First-principles data

Crystal, System, Theory, Remark, Quadrupole coupling C_Q of ⁶⁷Zn [MHz]
amorphous Ga-Zn oxide (Ga:Zn = 1:5), "Zn atom (bonded to 5 O; 3.70 Å from the defect) at interstitial H (charge -1; as a hydroxyl; nearest metals Zn at 2.5 Å, Zn at 2.5 Å, Zn at 2.6 Å, Zn at 2.6 Å and Zn at 2.9 Å)", LAK on r2SCAN geometries, "such values missed their lab check; a learned potential made the glass; it may ionize in a larger cell; metals trap two of the electrons, and in HSE06 such forms are almost never as stable as charge +1; includes a lasting rearrangement of the glass", -35.7
amorphous Ga-Zn oxide (Ga:Zn = 1:2), "Zn atom (bonded to 4 O at 1.93 to 2.08 Å), defect-free, quenched sample 6", r2SCAN with semicore states, such values missed their lab check; a learned potential made the glass, 26.3